compound, symmetry, system, functional, remark, result
Na3Li3CdBr8 (sodium lithium cadmium bromide), "C2/m, monoclinic", (100) plane strained biaxially by -0.75%, GGA-PBEsol, -, longest distance from Li to its first shell of neighbours 2.849 Å; strain normal to the (100) plane 0.538 %
LiAgCSe3, Cc, at 1.5 GPa, GGA-PBEsol, -, longest distance from Li to its first shell of neighbours 3.033 Å; change in volume -4.261 %
LiScAs2O7, "C2, monoclinic", +2.4% strain applied along the [100] axis, GGA-PBEsol, -, longest distance from Li to its first shell of neighbours 2.176 Å; mean transverse strain -0.586 %
Li3Te4TaO12, "P1, triclinic", (001) plane strained biaxially by -0.75%, GGA-PBE, -, longest distance from Li to its first shell of neighbours 2.067 Å; strain normal to the (001) plane 0.487 %
Li2MnF4 (lithium manganese fluoride), "Cmmm, orthorhombic", (001) plane strained biaxially by +2%, GGA-PBEsol, -, longest distance from Li to its first shell of neighbours 1.958 Å; strain normal to the (001) plane -1.682 %
LiBiV4O12 (lithium bismuth vanadium oxide), "P-1, triclinic", at 5 GPa, r²SCAN, -, longest distance from Li to its first shell of neighbours 2.184 Å; change in volume -5.070 %
monoclinic Li2ZrO3, C2/c, -3% biaxial strain in the (001) plane, GGA-PBE, -, longest distance from Li to its first shell of neighbours 2.321 Å; strain normal to the (001) plane 1.228 %
LiAgH2O2, "Pma2, orthorhombic", -, GGA-PBEsol, -, longest distance from Li to its first shell of neighbours 1.949 Å
LiNbO3, C2/m, +0.8% uniaxial strain along [010], GGA-PBEsol, -, longest distance from Li to its first shell of neighbours 2.065 Å; mean transverse strain -0.054 %
LiMnO2, P-1, -4.5% biaxial strain in the (001) plane, GGA-PBE, -, longest distance from Li to its first shell of neighbours 2.217 Å; strain normal to the (001) plane 2.217 %
Li4AlTaO6, Amm2, -, GGA-PBEsol, -, longest distance from Li to its first shell of neighbours 2.114 Å
Li3SnC2 (lithium tin carbide), "Imm2, orthorhombic", -, GGA-PBE, -, longest distance from Li to its first shell of neighbours 2.295 Å
Li2TaNbO6, C2, +2.4% uniaxial strain along [010], GGA-PBEsol, -, longest distance from Li to its first shell of neighbours 2.062 Å; mean transverse strain -0.205 %
Li-Ag-Sn compound Li3Ag3Sn2, "Pmm2, orthorhombic", -, GGA-PBEsol, -, longest distance from Li to its first shell of neighbours 2.996 Å
Li6Hf2O7 (lithium hafnium oxide), "C2/c, monoclinic", (001) plane strained biaxially by -3%, GGA-PBE, -, longest distance from Li to its first shell of neighbours 2.466 Å; strain normal to the (001) plane 1.617 %
Li2SiO3, Cmc21, -1.6% biaxial strain in the (100) plane, LDA, -, longest distance from Li to its first shell of neighbours 2.068 Å; strain normal to the (100) plane 1.168 %
Li2BiAsF12, P-1, -, GGA-PBE, -, longest distance from Li to its first shell of neighbours 2.132 Å
ordered Na0.5Li0.5GaSe2, "C2221, orthorhombic", +1% strain applied along the [010] axis, GGA-PBEsol, -, longest distance from Li to its first shell of neighbours 2.637 Å; mean transverse strain -0.237 %
wurtz-stannite Li2CdSnS4, -, (010) plane strained biaxially by +1.5%, r²SCAN, -, longest distance from Li to its first shell of neighbours 2.463 Å; strain normal to the (010) plane -1.491 %
ordered Na0.5Li0.5Ta0.5Nb0.5O3, "R3, rhombohedral", (0001) plane strained biaxially by -2.4%, GGA-PBE, doubtful, longest distance from Li to its first shell of neighbours 2.231 Å
ordered Na0.5Li0.5MnS2, "Pm, monoclinic", (001) plane strained biaxially by -4.5%, GGA-PBE, -, longest distance from Li to its first shell of neighbours 2.429 Å; strain normal to the (001) plane -0.291 %
Li3AlAs2Mo2O14, "P-1, triclinic", -1.2% strain applied along the [001] axis, GGA-PBE, -, longest distance from Li to its first shell of neighbours 2.286 Å; mean transverse strain 0.251 %